Formula & Space group & Theory & Remark & E_mix (ref. InGaSSe and InGaSTe, both P-6m2) [meV per atom] \\
\hline
In2Ga2S2TeSe & P31m, no. 157 & hybrid DFT (HSE06) & doubtful: it includes the strain energy of another functional's geometry & -1.908 \\